Task: estimate the DFT (r2SCAN) result for the (10-11) surface plane of trigonal BaScPd2Ga2 intermetallic (#164) (terminated by half a layer of Sc over Pd).
Answer: surface energy 1.0 J/m²

Task: estimate the DFT (r2SCAN) result for the (10-11) surface plane of beta-moly disilicide (#180) (terminated by half a layer of Si over Si).
Answer: surface energy 2.1 J/m²

Q: What does DFT (r2SCAN) give for the (10-12) surface of SrCuP (P63/mmc) (ending in CuP over 2 Sr)?
A: The surface energy is 0.8 J/m².

Task: estimate the DFT (r2SCAN) result for the (10-10) surface of Ca(OH)Cl (P63mc) (ending in half a plane of O2H2 over CaCl).
Answer: surface energy 0.5 J/m²

Q: What does DFT (r2SCAN) give for the (110) surface plane of orthorhombic ordered Ba0.5Ca0.5Ga2O4 (#44) (terminated by half a layer of Ba over GaO)?
A: The surface energy is 1.4 J/m².

Q: What does r2SCAN+rVV10 give for the (130) surface plane of orthorhombic cesium iron selenide (CsFe2Se3) (#63) (terminated by Se over Se)?
A: The surface energy is 0.3 J/m².

Q: What does DFT (r2SCAN) give for the (10-1) surface plane of monoclinic Sc6SeS5 (#12) (terminated by Sc6SeS5 over Sc6SeS5)?
A: The surface energy is 0.6 J/m².

Task: estimate the r2SCAN+rVV10 result for the (001) surface plane of tetragonal ordered Mg0.25Hg0.25Zn0.5Se (#121) (terminated by half a layer of Zn over 2 Se).
Answer: surface energy 0.6 J/m²

Task: estimate the DFT (r2SCAN) result for the (011) surface plane of orthorhombic Y2Co2Cu intermetallic (#71) (terminated by half a layer of Cu over Co).
Answer: surface energy 1.4 J/m²

Task: estimate the DFT (r2SCAN) result for the (001) surface of AgBiCu2F8 (I422) (ending in half a plane of Cu over 4 F).
Answer: surface energy 0.5 J/m²

Task: estimate the DFT (r2SCAN) result for the (100) surface plane of tetragonal yttrium molybdenum oxide (Y2MoO6) (#136) (terminated by O over 2 O).
Answer: surface energy 0.9 J/m²

Task: estimate the DFT (r2SCAN) result for the (0001) surface plane of hexagonal indium niobium sulfide (InNb3S6) (#193) (terminated by half a layer of In over 3 S).
Answer: surface energy 0.1 J/m²